{"compound": "Mo", "system": "(001) slab, 9.5 Å thick film", "method": "PW91", "remark": "doubtful: it includes the strain energy of another functional's geometry", "specific surface energy [J/m^2]": 3.13, "experimental value": "Mo (Im-3m): mean surface energy = 1.96 J/m² (solid-vapor, at the melting point)"}
{"compound": "HfZrN2", "space_group": "P-6m2", "system": "(11-20) surface, 9.5 Å film", "method": "PET-OMAD-S (machine-learned potential)", "specific surface energy [J/m^2]": 2.52}
{"compound": "K5Cl3Br2", "space_group": "C2/m", "method": "PET-MAD-S 1.6 (machine-learned potential)", "incompressibility [GPa]": 17}
{"compound": "CuPt-ordered InGaSb2", "space_group": "R3m", "system": "neutral Sb-on-Ga antisite, 28-atom cell", "method": "GGA-PBEsol", "average nearest-neighbor outward relaxation at the defect site [Å]": 0.253, "maximum displacement of a host atom from its unrelaxed position [Å]": 0.327}
{"compound": "TiZrSr2O6", "space_group": "I4/m", "system": "neutral V_Sr, 40-atom supercell, referenced to the pure elements", "method": "r2SCAN+D3(BJ)-ATM", "remark": "doubtful: it includes the strain energy of another functional's geometry", "E_f [eV]": 9.82}
{"compound": "Ga4Cu3Ba", "space_group": "P4/mmm", "system": "neutral V_Cu (5-fold site), 32-atom supercell, referenced to the pure elements", "method": "PET-OMAD-S (machine-learned potential)", "E_f [eV]": 0.21}
{"compound": "HgLi", "space_group": "R-3m", "system": "neutral V_Hg, Li-rich environment, 32 atoms per supercell", "method": "PBE+D3", "remark": "doubtful: it includes the strain energy of another functional's geometry", "E_f [eV]": 0.16}
{"compound": "ZrSiC2", "space_group": "P3m1", "method": "GGA-PBEsol", "a-axis lattice constant [Å]": 3.305, "lattice constant c [Å]": 16.72}
{"compound": "Ti2BaAs2O", "space_group": "P4/mmm", "system": "neutral V_O, cell size N_atoms = 24", "method": "GGA-PBEsol", "average nearest-neighbor outward relaxation at the defect site [Å]": 0.031, "maximum displacement of a host atom from its unrelaxed position [Å]": 0.065}
{"compound": "Zr2HfCN2", "space_group": "Imm2", "system": "(010) slab, 9.1 Å thick film", "method": "GGA-PBEsol", "vacuum work function [eV]": 2.55}
{"compound": "Li4BaNaSi2", "space_group": "Pmm2", "method": "GGA-PBE", "remark": "doubtful", "near-Fermi-level density of states (DOS, window half-width ≈ 0.4 eV) [states/eV per atom]": 0.427}
{"compound": "SnHg2Se4", "space_group": "C2", "method": "mBJ", "calculated electronic band gap [eV]": 0.97}